We ran MACE-MPA-0 (machine-learned potential) on rhombohedral Cd4PbTe5 (No. 166) (pressurized to 4.5 GPa) and found that its atomic volume is 27.7 Å3/atom.